First-principles data

Within r2SCAN + T-matrix and Boltzmann transport, Ti on B's site in zinc-blende BP in F-43m (charge +1, Ti relaxed off the site, no free-carrier scattering) (remark: this method missed its lab check on dopants that give free carriers) is found to have a κ_ph (T = 300 K, n_def = 1 × 10¹⁷ cm⁻³) of 468 W/m·K, a lattice thermal conductivity (LTC) with 1 × 10^18 defects/cm^3 at T = 300 K of 437 W/m·K, a lattice thermal conductivity κ_l (300 K, 1e19 defects/cm³) of 316 W/m·K, a lattice thermal conductivity at 300 K for a defect concentration of 1 × 10²⁰ cm⁻³ of 148 W/m·K and a phonon thermal conductivity at 300 K and a defect density of 1 × 10²¹ cm⁻³ of 51.9 W/m·K.

Within r2SCAN+rVV10//rev-vdW-DF2, tetragonal niobium phosphide in No. 109 (remark: not checked against measurements) is found to have a formation energy per atom (from solid Nb and black phosphorus) of -1.13 eV/atom.

Within HSE06 on r2SCAN geometries, an O atom (bonded to 2 Ga and 1 Zn; 3.37 Å from the defect) at interstitial H (charge +1; as a hydroxyl; nearest metals In at 2.5 Å, In at 2.7 Å, Ga at 3.0 Å, In at 3.2 Å and In at 3.3 Å) in amorphous In-Ga-Zn oxide (In:Ga:Zn = 1:4:1) (remark: such values missed their lab check; a learned potential made the glass; the sign means little, as η is near 1) is found to have a ¹⁷O QCC (C_Q) of 3.92 MHz.

hydrogen interstitial defect in amorphous In-Ga-Zn oxide of metal composition In:Ga:Zn = 10:1:1 (177-atom sample no. 1) was studied in r2SCAN + transition-state theory (remark: a learned potential made the glass; the activation energy is too high, to judge by measurements), where its log10 diffusion coefficient (cm²/s) of the defect with charge +1 at T = 100 °C equals -22.3, its log10 diffusion coefficient (cm²/s) of the defect with charge +1 at T = 200 °C equals -17.7, its log10 diffusion coefficient (cm²/s) of the defect with charge +1 at T = 300 °C equals -14.7 and its log10 diffusion coefficient (cm²/s) of the defect with charge +1 at T = 400 °C equals -12.6.

the gas-phase ion-pair formation e⁻ + MgH(OEt) → MgH⁺ + OEt⁻ + e⁻ was studied in r2SCAN-D4//ωB97X-D3(BJ) (remark: not checked against measurements), where its thermochemical threshold at 0 K equals 9.45 eV.

The reaction [CH3O3S]* + Ru(tmm)(CO)3 → [CH3O3S]Ru(tmm)(CO)2* + CO (Ru(tmm)(CO)3 = tricarbonyl(trimethylenemethane)ruthenium) at a full inhibitor layer of methanesulfonic acid (bound by MeSO3H + OH* → CH3SO3* + H2O; 0.7 per nm²) on methyl-functionalized amorphous SiO₂ (model of SiOCH) with 2.8 Si-CH₃/nm² and 1.4 OH/nm² (1.45 nm² cell) was studied in r2SCAN+rVV10 (remark: an unconfirmed saddle; one patch of a glass that a learned potential made; the slab may have a lower form), where its QTAIM charge of the reacting O atom at the transition state equals -1.38 e, its QTAIM charge of the reacting Ru atom at the transition state equals 0.87 e and its QTAIM charge of the reacting C atom at the transition state equals 1.14 e.

Within optB88-vdW//rev-vdW-DF2, Al(CH₂CHCH₂)(C₂H₅)₂* → Al(CH₂CHCH₂)(C₂H₅)* + C₂H₅* on Al/Co-terminated CoAl(110) (remark: this method puts whole depositions too far uphill; a bond is so stretched that an adsorbate may be little more than its pieces) is found to have a reaction energy for separately adsorbed reactants and products of -0.18 eV.

The reaction Si-O + HBr → Si-Br + H-O of one molecule with one Si-O bond in amorphous carbon-doped silicon oxide (SiCOH) with a methyl/Si molar ratio of unity (represented by Si₂₂C₂₂O₃₃H₆₆) (at one 1.64 Å bond picked for a low transition state, with the attacked Si bonded to O at 1.62, O at 1.64, O at 1.65 and C at 1.84 Å, and the leaving O to 2 Si at an angle of 127° to the bond, at the transition state) was studied in r2SCAN+rVV10 (remark: the glass is a bond-switching model), where its Si(attacked)–O(leaving) distance equals 2.13 Å, its distance between the attacked Si and the Br of the molecule equals 2.50 Å, its Br–H distance (Br from the molecule, H the transferred atom) equals 2.20 Å and its leaving O–transferred H separation equals 0.98 Å.

Within HSE06-D3(BJ)//r2SCAN+rVV10, the etch step (*Ge)(*GeH)(*Si)SiF + HF(g) + H2O(g) → (*GeH)(*Si)SiF2 + *GeH + H2O(g) (HF breaking the Si-Ge back bond, with H2O as the proton's relay) on H-terminated Si₀.₅Ge₀.₅(100)-(2×1) with one H per dimer atom (at the Si that starts bonded to F at 1.61, Si at 2.36, Ge at 2.39 and Ge at 2.46 Å, whose 2.39 Å bond breaks, 1.22 nm² cell) (remark: its k-points omit Γ, so the gap may be too wide; one random arrangement of the alloy) is found to have a computed thin-slab bandgap (before the etch step, surface states included) of 2.02 eV, a HOMO level of the slab before the etch step (E_vac = 0) of -5.46 eV, a vacuum-aligned LUMO level of the starting slab of -3.44 eV, a computed electronic band gap of the thin slab model at the end of the step, including surface states, with any evolved gas removed of 2.16 eV, an E_HOMO of the reacted slab (E_vac = 0, any gas product removed) of -5.62 eV and a position of the slab's lowest empty electronic level after the step and loss of any gaseous product (vacuum level set to zero) of -3.45 eV.

the gas-phase reaction ZnH(hmds) → Zn + SiMe3(NHSiMe3) (hmds: bis(trimethylsilyl)amido) was studied in r2SCAN-D4//PBE0-D3(BJ) (remark: not checked against measurements), where its ΔH^‡(298 K), single step equals 268.1 kJ/mol.

Within r2SCAN+rVV10, the reaction PH2* → PH* + H* (decomposition of an adsorbed fragment; the group's H moves to a surface C atom that is bonded to its site) at two bonded surface atoms (Si-PH2 and bare C) on otherwise H-covered 4H-SiC(11-20) (1.07 nm² cell) is found to have a q_B(reacting C, TS) of -2.29 e, a q_B(reacting P, TS) of 0.03 e and a q_B(reacting H, TS) of 0.00 e.

Within r2SCAN+rVV10, Mg-doped wurtzite ZnO with Mg on 25% of cation sites (stress-free, one quasi-random Zn36Mg12O48 cell) (remark: this method missed its lab check) is found to have an ε_∞,⊥ of 3.80 and an electronic contribution-only relative permittivity ε_∞,33, 3 ∥ c of 3.88.